Crystal	Space group	Case	Functional	Remark	Result
5-atom ruthenium nucleus on the surface of monolayer MoTe2	-	lowest-energy structure found, unreacted with the surface	r2SCAN+rVV10	this method missed its lab check; rests on an intact structure that is metastable against reacting with the surface	E/atom above the bulk metal 2.79 eV; average binding energy per atom of the supported cluster, free-atom reference (positive = bound) 3.88 eV; fragmentation energy into adsorbed clusters of 3 and 2 atoms 3.36 eV
a-In-Zn-O (cation ratio In:Zn = 1:2)	-	O atom (bonded to 4 Zn; 3.79 Å from the defect) at an O vacancy (charge 0; the missing O was bonded to 1 In and 3 Zn; nearest metals Zn at 1.6 Å, In at 1.6 Å, Zn at 2.2 Å, Zn at 2.8 Å and In at 3.3 Å)	HSE06 on r2SCAN geometries	such values missed their lab check; a learned potential made the glass; it may ionize in a larger cell	¹⁷O quadrupolar coupling constant C_Q 1.91 MHz
NH2/NH-terminated β-Si3N4(10-10) (4.5 NH2/nm², 4.5 NH/nm²)	-	etch step (*N)SiF3 + H2O(g) → *NH + SiF3(OH)(g) (H2O breaking the last Si-N back bond; once the site has reacted with 2 HF; the site also has a dative bond to *NH2), 1.32 nm² slab model	r2SCAN+rVV10	this method missed its lab check on barriers; a higher saddle may lie on the way	intrinsic activation barrier (referenced to the adsorbed reactants) 0.78 eV; ΔE‡ measured from the separated reactants 0.12 eV
zinc blende SiC	-	Mn in an interstitial position, defects of charge +1 at 1×10²⁰ cm⁻³, 300 K, single-mode relaxation time approximation, no scattering by free electrons or holes	HSE06 (partly with r2SCAN force constants) + T-matrix and Boltzmann transport	the same calculation in r2SCAN missed its lab check on dopants that give free carriers; the defect's scattering is probably a little low; may not be converged in the phonon mesh	frequency below which phonons carry 50% of the heat 3.2 THz; phonon mean-free-path threshold below which 50% of heat conduction occurs 880 nm
hydroxylated α-phase Al2O3(0001) at 15.3 bridging OH per nm²	-	reaction O-H* + SiBr4 → O-SiBr3* + HBr (first ligand exchange), lateral cell size 1.37 nm²	transition-state theory on HSE06-D3(BJ)//r2SCAN+rVV10	r2SCAN+rVV10 missed its lab check on barriers	base-10 logarithm of the forward reaction rate (s⁻¹ per vacant site) for the gaseous reactant at 1 Torr and 100 °C -2.9; base-10 logarithm of the forward reaction rate (s⁻¹ per vacant site) for the gaseous reactant at 1 Torr and 200 °C -2.1; base-10 logarithm of the forward reaction rate (s⁻¹ per vacant site) for the gaseous reactant at 1 Torr and 300 °C -1.6; base-10 logarithm of the forward reaction rate (s⁻¹ per vacant site) for the gaseous reactant at 1 Torr and 400 °C -1.2; decadic logarithm of the unimolecular rate constant (s⁻¹) for reaction of the adsorbed complex at 100 °C 0.1; decadic logarithm of the unimolecular rate constant (s⁻¹) for reaction of the adsorbed complex at 200 °C 2.7
pristine (110) face of RuAl	-	ordered monolayer of the sulfonic acid C12H26O3S (R-SO3H → RSO3* + ½ H2, R = dodecyl), 3.99 × 10¹⁴ molecules/cm², 1 per cell	rev-vdW-DF2	this kind of calculation missed its lab check; r2SCAN+rVV10's magnetism here may be an artefact	height of the monolayer's topmost atom above that of the uncoated surface, excluding hydrogen atoms 14.2 angstrom
bare CoSi2(111), ending in a Si-Co-Si trilayer	-	ordered monolayer of the thiol C10H5F17S (R-SH → RS* + ½ H2, R = 1H,1H,2H,2H-perfluorodecyl), 2.34 molecules per nm², 2 per cell	rev-vdW-DF2	this kind of calculation missed its lab check; such changes were mostly too negative	work function shift relative to the uncoated surface -0.33 eV
a-HfO2/1L-WSe2 heterostructure	-	W atom (bonded to 1 H at 2.03 Å and 5 Se at 2.49 to 2.53 Å; bonded to the added H; 3.1 Å into the monolayer WSe2 from the other interface) at a Se vacancy with added 2 H (charge +2; 1.3 Å into the monolayer WSe2 from the interface) in a stack	HSE06 on HSE06+D3(BJ) geometries	one small model of the interface	W IAO charge (ground state) 0.36 e
CuAu-I ordered In0.5Ga0.5As	P-4m2, #115	Be dopant on a Ga site, -1 charge state, (001) monolayer superlattice of In and Ga planes approximating the largely random alloy	DFT (r2SCAN)	such values missed their lab check; one k-point can split like atoms by about 0.3 eV	initial-state As 3d core-level shift (CLS) in binding energy vs. pristine bulk, mean over 4 atoms 2.3 Å from the defect centre -0.44 eV
Pd2Si	P-62m	free-standing 0.96 nm diameter [2-1-10] nanowire, 33 atoms per repeat, as Pd22Si11	RPBE on rescaled r2SCAN geometries	partly reconstructed from the ideal cut	Fermi-level DOS per atom 0.865 states/(eV atom)
Hf2Si2O5N2 glass	-	one Ar atom	rev-vdW-DF2 on r2SCAN+rVV10 geometries	not checked against measurements; a learned potential made the glass; in some cells what the saddle joins is unconfirmed, or the top is approximate, as no saddle converged	gas permeation barrier, taken as the maximum insertion energy along the easiest path through the glass with respect to the free gas (median of 5 supercells) 3.37 eV
the aqueous conversion of [V(C2H5NO2)(OH)(H2O)4]²⁺ (octahedral, triplet, ligand bound by 1 carboxyl O, protonated at amine N) to [V(C2H5NO2)(OH)(H2O)3]²⁺ (octahedral, triplet, ligand bound by 2 carboxyl O, protonated at amine N)	-	balanced by liquid water; ligand, in any protonation state: glycinate	r2SCAN-D4/SMD//B3LYP-D4 with no outer waters	not checked against measurements	standard Gibbs free energy change at 25 °C 13.5 kJ mol⁻¹
bare Si(001) slab with the (2×1) reconstruction	-	band of the Si-O stretch of OH bonded to Si (mixed with the motion of the slab's own bonds; bend of OH bonded to Si; one mode per cell) at the reacting site after the step H2O(g) → OH* + H* (at the two atoms of one dimer (bare Si and bare Ge)), A_cell = 2.4 nm²	rev-vdW-DF2	the product may have lower forms	harm. freq. 857 cm⁻¹
amorphous oxide with a metal composition of In:Ga:Zn = 10:1:1	-	In atom (bonded to 6 O; 2.45 Å from the defect) at an O vacancy (charge +2; the missing O was bonded to 2 In and 1 Ga; nearest metals Ga at 2.1 Å, In at 2.4 Å, In at 2.4 Å, Zn at 2.9 Å and In at 3.5 Å)	DFT (r2SCAN)	such values missed their lab check, which had only other elements; a learned potential made the glass	¹¹⁵In NMR quadrupolar coupling parameter C_Q 98 MHz; asymmetry parameter of the nuclear quadrupole interaction 0.70
the reaction CH3C(CH3)CH3* → CH3C(CH2)CH3* + H* on Al-terminated NiAl(100)	-	-	harmonic transition-state theory on r2SCAN+rVV10//rev-vdW-DF2	the same calculation in rev-vdW-DF2 missed its lab check on barriers	log10 of the forward rate constant in s⁻¹ at 200 °C 2.5; log10 of the forward rate constant in s⁻¹ at 300 °C 4.2; log10 of the forward rate constant in s⁻¹ at 400 °C 5.5; log10(k_rev/s⁻¹) at 300 °C, per site at unit coverages -0.7
bare Mo(110)	-	gain peak (mostly the up-and-down vibration of H bonded to three Mo) in the infrared difference spectrum (after less before, reacting groups only, field normal to the surface, 20 cm-1 line width) of the step H2O → OH* + H* (H2O dissociates at a bond to H), 1.1 nm² cell	r2SCAN+rVV10	such values missed their lab check in r2SCAN+rVV10; the product may have lower forms	harm. freq. 1269 cm⁻¹
a-Ga-Zn-O (cation ratio Ga:Zn = 5:1)	-	hydroxyl's O at interstitial H (charge -1; with two electrons trapped on metals)	DFT (r2SCAN)	such values missed their lab check; a learned potential made the glass; some sites may ionize in a larger cell; some sites aren't minima in HSE06; most sites include a lasting rearrangement of the glass	¹⁷O NMR quadrupolar coupling magnitude abs(C_Q), averaged over 36 sites 6.31 MHz; minimum magnitude of the ¹⁷O quadrupolar coupling constant C_Q over 36 sites 3.30 MHz; max abs(C_Q) of ¹⁷O over 36 sites 7.98 MHz; site-to-site variation in the absolute ¹⁷O quadrupole coupling constant C_Q (1σ, 36 sites) 1.16 MHz; mean abs(C_Q) of ¹⁷O over 20 sites coordinated by 2 Ga 6.61 MHz; average absolute ¹⁷O quadrupole coupling constant C_Q for the 6 sites where O is bonded to 2 Ga and 1 Zn 4.83 MHz
amorphous In-Ga-Zn oxide (In:Ga:Zn = 1:2:1)	-	Zn atom (bonded to 5 O; 3.97 Å from the defect) at an O vacancy (charge 0; the missing O was bonded to 1 In and 2 Ga; nearest metals Ga at 1.6 Å, In at 1.9 Å, Ga at 2.4 Å, Zn at 2.8 Å and In at 3.6 Å)	DFT (r2SCAN)	not checked against measurements; a learned potential made the glass; with the core hole its sign may differ	initial-state contribution to the Zn 1s binding energy shift from the average over Zn atoms in the defect-free film -0.55 eV; initial-state contribution to the Zn 1s binding energy shift, referenced to the same atom with no defect present -0.13 eV
a-Ga-Zn-O (cation ratio Ga:Zn = 2:1)	-	Ga atom (neighbours O at 1.83, 1.84 and 1.89 Å; H at 1.55 Å; nearest metal Ga at 2.88 Å; 1.55 Å from the defect) at interstitial H (charge -1; as H on metal; nearest metals Ga at 1.5 Å, Ga at 2.5 Å, Ga at 2.8 Å, Ga at 3.0 Å and Ga at 3.1 Å)	HSE06 ΔSCF on r2SCAN geometries	not checked against measurements; a learned potential made the glass; usually not the lowest form at this charge; without the cell's charged background, about 0.2 eV higher per unit of positive charge	Ga 2p chemical shift in binding energy, referenced to the average of all Ga sites in the defect-free film -0.56 eV
α-cristobalite SiO2(101) with 4.9 single silanols per nm²	-	band of the bend of OH bonded to Si (the highest in wavenumber of 3 such; 2 modes per cell) at the reacting site after the step Ge-O-H* + HfCl4 → Ge-O-HfCl3* + HCl (earlier: GeCl4 binds at O-H and loses Cl as HCl, then H2O replaces the grafted group's Cl with OH, releasing HCl (three times)), 1.6 nm² cell	rev-vdW-DF2	such values missed their lab check in r2SCAN+rVV10; the product may have lower forms	intensity-weighted mean harmonic frequency 1039 cm⁻¹
the reaction Si3H8* → SiH3SiHSiH3* + H* on Si-terminated Mo3Si(110) precovered with 3.7 N(CH3)2 per nm²	-	1.35 nm² cell	rev-vdW-DF2	the layer rearranges into a higher form than its reference, and a lower one may exist; the search may have missed a lower arrangement of the layer	Si–H distance in the transition state, breaking bond 2.21 angstrom; ν_imag of the transition state (magnitude, slab frozen) 339 cm⁻¹; net atomic Bader charges summed over the adsorbate in the transition state -1.01 e; ΔZPE‡ (forward) -0.09 eV
amorphous oxide with a metal composition of In:Ga:Zn = 5:1:3	-	O atom (bonded to 1 In, 1 Ga and 1 Zn at 1.84 to 2.11 Å), melt-quench model no. 5, without defects	LAK on r2SCAN geometries	such values missed their lab check; a learned potential made the glass	¹⁷O quadrupolar coupling constant C_Q 5.12 MHz
CaF2	Fm-3m	Y on Ca's site, net spin 1 μB at charge 0 and 0 μB at charge -1, in a metastable form at charge -1	HSE06 + one-dimensional multiphonon theory	one charge is never the lowest (negative U); one charge would lose its carrier to a band; such values missed their lab check badly, and real capture can be far faster	σ_n(T = 300 K) for direct multiphonon capture of an electron at a defect of charge 0 5.8e-20 cm²; σ_n(T = 150 K) for direct multiphonon capture of an electron at a defect of charge 0 3.4e-24 cm²; σ_n(T = 450 K) for direct multiphonon capture of an electron at a defect of charge 0 3e-18 cm²; direct multiphonon rate coefficient for electron capture at T = 300 K into the defect with initial charge q = 0 9.1e-13 cm³/s; thermal activation energy of σ_n near 300 K, electron capture at q = 0 0.30 eV
bare Ge(100), with buckled dimers (p(2×2))	-	surface Ge atom (bonded to H and 3 Ge; 0.5 Å below the adsorbate-free surface's top heavy atom) beside reacted H2Se (split into HSe (on Ge) and H (on Ge)), coverage 0.78 per nm²	PBEsol ΔSCF on r2SCAN+rVV10 geometries	its lab check passed, but had no case like this; a 3p hole stands in for the 3d one; other products may be lower	Ge 3d5/2 binding energy (referenced to the vacuum level of the adsorbate-free surface, calibrated to one measured line) 34.01 eV; Ge 3d5/2 core-level shift with respect to the substrate line 0.18 eV